Computed values

HSE06 ΔSCF on r2SCAN+rVV10 geometries run on clean (001)-oriented monoclinic HfO2 surface, C atom (bonded to F and 2 C, and to Hf of the surface) of intact adsorbed hexafluorobutadiene, surface coverage 0.95 nm⁻² (remark: not checked against measurements; the surface is metastable, as it has a lower form; at best metastable, as a reacted form is lower; a bond of the surface opens) finished: C 1s XPS binding-energy shift vs. the C with 2 C and F neighbors in gas-phase C4F6 = -2.25 eV
PBEsol ΔSCF on r2SCAN+rVV10 geometries run on amorphous SiO2 with 4.1 OH per nm², C atom (in a molecule with no bond to the surface; bonded to 3 H and C; one of 3 alike) of intact adsorbed tBuCOOH, coverage 0.69 per nm² (remark: not checked against measurements; one small patch, and a learned potential made the glass; the surface is metastable, as it has a lower form) finished: core-level C 1s binding-energy shift (relative to C bonded to 3 H and C in gaseous tBuCOOH, a mean over 3 such atoms) = -0.54 eV
r2SCAN ΔSCF on r2SCAN+rVV10 geometries run on chlorinated α-Al2O3(0001) (5.1 terminal Cl/nm², 5.1 bridging OH/nm²), C atom (in C4H10AlO; bonded to 3 H and C; 1.4 Å above the adsorbate-free surface's top heavy atom) of the adsorbed product of the step O-H* + AlMe2(OiPr) → O-AlMe(OiPr)* + CH4, surface coverage 0.73 nm⁻² (remark: not checked against measurements; the product may have lower forms) finished: C 1s BE shift from gas-phase Al(CH3)2(OiPr) (reference atom: C bonded to 3 H and C) = 0.53 eV, initial-state part of the C 1s shift (relative to C bonded to 3 H and C in gaseous AlMe2(OiPr)) = 1.46 eV, screening contribution to the C 1s CLS vs. C bonded to 3 H and C in gas-phase Me2AlOiPr = -0.93 eV